First-principles data

According to HSE, spinel Co3Se4 (Fd-3m) has a theoretical energy band gap of 1.18 eV.